Computed values

1. Ti₄Cu₂AlPt₃ (space group No. 38): EAM (force field) atomic volume 15.3 Å³/atom
2. Ba₄AgIn (space group No. 123): SOGGA (remark: doubtful: it includes the strain energy of another functional's geometry) E_f -0.19 eV/atom
3. Heusler VNi₂Ga, vanadium-site W (W_V), 1 out of 8: HSE average DOS within approximately ±0.4 eV of the Fermi level 0.438 states/eV per atom
4. KNaSn₂Cl₆ (space group No. 146), neutral vacant Cl site (VCl) (site 1 of 2), 30-atom simulation cell: TASK calculated widest DOS gap near the Fermi level EF 2.222 eV, calculated energy of the lowest unoccupied state relative to the highest occupied state 2.060 eV
5. In₄Ga₄P₃As₅ (space group No. 6), As-site Si (SiAs) (site 3 of 5), 1 out of 10: r²SCAN unit-cell edge length a 9.789 Å, unit-cell edge length b 4.034 Å, lattice parameter c 9.885 Å, average bond length at the dopant site (4 nearest neighbors) 2.544 Å, change in average atomic volume -0.351 %
6. TiAlN (space group I-4m2), Cr substituting for Ti, 1 in 10: r2SCAN+rVV10 (remark: doubtful: it includes the strain energy of another functional's geometry) substitution energy 1.06 eV
7. TiSnPt₂Se₈ (space group No. 156), neutral antisite Ti on the Pt sublattice (TiPt) (site 1 of 2), 36-atom simulation cell: GFN1-xTB (tight binding) (remark: doubtful: the cell isn't fully relaxed) average DOS within approximately ±0.4 eV of the Fermi level 0.894 states/eV per atom
8. Sn₃S₄Se₂, neutral vacant Se site (VSe) in a sheet, 36-atom simulation cell: r²SCAN (remark: doubtful) work function 4.92 eV
9. Ti3Sn (space group I4/mmm), (100) surface, 8.0 Å film: r2SCAN+D3(BJ) surface formation energy 2.09 J/m^2
10. Ti₂V₈GeSi₅ (space group No. 1), neutral interstitial H atom (Hᵢ), relative to the pure elements, supercell of 32 atoms: GGA-PBEsol (remark: doubtful: it relaxed to a cell whose proportions differ from the given one's by over 8%) formation energy -0.39 eV
11. Zn2Al3GaSe4S4 (space group P222): MS1 atomic volume 22.5 Å³/atom
12. Mg₂Cd₄Se₅Te (space group No. 1), Se-site As (AsSe) (site 5 of 5), 1 out of 20: r²SCAN unit-cell edge length a 4.354 Å, unit-cell edge length b 7.568 Å, lattice parameter c 11.50 Å, average bond length at the dopant site (4 nearest neighbors) 2.600 Å, change in average atomic volume 0.007 %
13. Cd₅Hg₃Se₄Te₄ (space group No. 6), Te-site As (AsTe) (site 1 of 4), 1 out of 8: HSE calculated widest DOS gap near the Fermi level EF 0.364 eV, calculated energy of the lowest unoccupied state relative to the highest occupied state 0.000 eV
14. Sc2V3O8 (space group C2/m): TM (remark: doubtful: it includes the strain energy of another functional's geometry) E_f -2.89 eV/atom
15. Hf₅Ga₂N₃ (space group No. 166), neutral native Hf interstitial (Hfᵢ), relative to the pure elements, supercell of 40 atoms: r2SCAN+rVV10 (remark: doubtful: it includes the strain energy of another functional's geometry) formation energy 2.07 eV
16. MgPb₂SSe₂ (space group No. 156), (112̄0) slab, 4.1 Å thick layer: GGA-PBEsol electron affinity 3.04 eV